First-principles data

Within r2SCAN on HSE06 geometries, Sb on N's site in beta-Si3N4 in P63/m (charge +1, spin 1/2, on the N site with 3 Si at a mean 1.74 Å, about Cs symmetry, nucleus: N with 3 Si at 1.68 to 1.73 Å, 3.57 Å from the atom with the most spin) (remark: this charge is never the stable one) is found to have a quadrupole coupling eQVzz/h of ¹⁴N of -2.10 MHz and a net spin on the atom (in its Voronoi cell) of 0.027 electrons.